DFT results

Calculations on the etch step (*O)2SiF2 + HF(g) + HF(g) → (*O)SiF3 + *OH + HF(g) (HF breaking the Si-O back bond, with a second HF as the proton's relay) on amorphous SiO2 with 4.1 F per nm² (at the Si that starts bonded to F at 1.56, F at 1.58, O at 1.60 and O at 1.61 Å, whose 1.61 Å bond breaks, 1.45 nm² cell) with r2SCAN+rVV10 (remark: one patch of a glass that a learned potential made; one site of one small amorphous model; the surface is metastable, as it has a lower form) yield a Si-F distance at the transition state (a bond that the reaction forms) of 1.88 Å, a F-H distance at the transition state (a bond that the reaction forms) of 1.12 Å, a O-H distance at the transition state (a bond that the reaction forms) of 1.20 Å, a F-H distance at the transition state (a bond that the reaction breaks, shorter of two) of 1.15 Å, a F-H distance at the transition state (a bond that the reaction breaks, longer of two) of 1.18 Å and a silicon–oxygen separation in the transition state for the bond that breaks of 1.74 Å. With r2SCAN+rVV10, we obtain for the etch step (*Si)3SiCl + HF(g) → (*Si)3SiF + HCl(g) (HF replacing Cl) on Cl/Si(111) at a coverage of one Cl on every top-layer Si atom (computational cell spanning 1.15 nm² in the surface plane) a Si-F distance at the transition state (a bond that the reaction forms) of 1.91 Å, a Cl-H distance at the transition state (a bond that the reaction forms) of 1.49 Å, a fluorine–hydrogen separation in the transition state for the bond that breaks of 1.18 Å, a silicon–chlorine separation in the transition state for the bond that breaks of 2.49 Å and a TS imag. freq. (lower limit) of 487 1/cm.